First-principles data

Mg8Au3Sn2(010) surface in Cmmm, 13.7 Å film by DFT (PBEsol) => density of states within about 0.2 eV of the Fermi energy 0.491 states/eV per atom
orthorhombic YInO3(100) surface, 8.7 Å film by vdW-DF-cx (remark: doubtful: it includes the strain energy of another functional's geometry) => surface energy per unit area 1.5 J/m2
C14 TaCo2 in P63/mmc by HISS (remark: doubtful: the cell isn't fully relaxed) => density of states within about 0.4 eV of the Fermi energy 0.463 states/eV per atom, spin polarization near the Fermi level -0.20 %, maximum local spin moment 2.141 μB
Ga6P5Sb in P3m1, neutral Ga vacancy (site 5 of 6), 48-atom cell by DFT (PBEsol) (remark: doubtful: the moment doesn't fit the electron count, so bands are partly filled on this k-mesh) => net μ_spin per cell 0.555 μB, maximum local spin moment 0.049 μB
Hf2ZrV2Se10 in C2/m, phosphorus incorporated on the selenium sublattice (next to 2 Hf and 1 V), 10% P by vdW-DF2 => density of states within about 0.4 eV of the Fermi energy 0.438 states/eV per atom, spin polarization near the Fermi level 51.87 %, net μ_spin per cell 1.349 μB, maximum local spin moment 1.352 μB
Mg2Pd4AuBi in R-3m by PET-OMat-S (machine-learned potential) (remark: without LO-TO splitting) => highest-frequency Γ mode without LO–TO splitting 228 1/cm
SrCa3S2Cl4 in Pm by PET-OMat-S+D3(BJ) (machine-learned potential) => atomic volume 26 Å^3/atom
RuPtNi2Al4(110) surface in P4mm, 10.6 Å film by hybrid DFT (HSE06) (remark: doubtful: it includes the strain energy of another functional's geometry) => surface energy per unit area 1.8 J/m2
SrAg4Ge2 in Cmmm by DFT (PBEsol) => atomic volume 20 Å^3/atom
ordered Ta0.5Nb0.5C in P-1, neutral vacant carbon site (site 1 of 5), 32-atom cell, from the pure elements by DFT (r2SCAN) => formation energy 0.6 eV
Ag3GaTe4 in I-42m by hybrid DFT (HSE06) => density of states within about 0.4 eV of the Fermi energy 0.534 states/eV per atom
Hg3S2F2 in I213, oxygen incorporated on the fluorine sublattice, 6.25% O by B1WC => net μ_spin per cell 1 μB, maximum local spin moment 0.547 μB
Sc4ZrCu5(110) surface in P4/mmm, 9.0 Å film by DFT (r2SCAN) => density of states within about 0.2 eV of the Fermi energy 0.966 states/eV per atom
In3NSb2 in I-4m2 by r2SCAN+D3(BJ)-ATM => density of states within about 0.2 eV of the Fermi energy 0.201 states/eV per atom
AuCu3Al2(001) surface in I41/amd, 23.0 Å film by BEEF-vdW (remark: doubtful) => density of states within about 0.2 eV of the Fermi energy 0.253 states/eV per atom
Cd5Zn2Se3Te4 in P1, neutral vacant tellurium site (site 1 of 4), 28-atom cell by DFT (PBEsol) => mean outward NN displacement Δr around the defect -0.396 angstrom, largest host-atom relaxation distance 0.985 angstrom
Mn2CoB2 in Cmmm, Ni substituting for Co, 1 in 6 by DFT (PBEsol) => energy of substitution 0.1 eV
Y2PtGa2, thin film exposing the (010) face, about 8 Å thick (on the ordered crystal's own axes), with Al for the outermost Ga by hybrid DFT (HSE06) (remark: doubtful: this k-mesh is coarse for a metal) => work function 3.8 eV
Ag2ZnAlTe4 in C2 by DFT (r2SCAN) => a-axis length 8.928 angstrom, b lattice parameter 12.15 angstrom, lattice parameter c 6.313 angstrom, density 5.613 g/cc, mean distance to the closest neighbouring atom 2.668 angstrom, average distance from Zn to its 4 nearest neighbors 2.642 angstrom
TaWAu, thin film exposing the (100) face, about 8 Å thick, with Pt for the outermost Au by hybrid DFT (HSE06) => work function 4.2 eV
Cd2Zn3S5 in C2, (100) surface, 4.4 Å film by HISS => ionization energy 7.1 eV
HgGaTeI, isolated sheet by DFT (r2SCAN) (remark: doubtful) => EA 3.8 eV
SnTeS4, sheet by DFT (r2SCAN) => ionization energy 6.1 eV
Cd4Hg3Te7 in C2, selenium incorporated on the tellurium sublattice (site 5 of 7), 1 in 14 by DFT (r2SCAN) => computed max. energy gap near EF 0.321 eV, computed HOMO-LUMO energy gap ΔEHL 0.321 eV